| Crystal | Space group | Functional | Result |
|---|---|---|---|
| CaSb | P-62m | r2SCAN+rVV10 | ρλ along the worst axis 165 ×10⁻¹⁶ Ω m² |
| Th7Ni3 | P63mc | r²SCAN | ħω_p (intraband, unscreened) 2.20 eV; energy of the lowest-lying plasmon 13.10 eV; plasmonic quality factor −ε1/ε2 at 633 nm 0.67; αs (opaque sample) 27 %; luminous transmittance of a 10 nm thick film 16 %; energy width ΔE of the hyperbolic window 0.00 eV |
| Rb2AgPS4 | P-1 | r2SCAN + SOC | valence-band spin splitting 0.00 meV; linear spin-splitting coefficient for holes 0.00 eV Å; conduction-electron spin splitting 0.00 meV; spin-splitting strength α in the conduction band 0.00 eV Å |
| Hf2In5 | P4/mbm | r²SCAN | density of electronic states at εF 0.46 per eV per atom |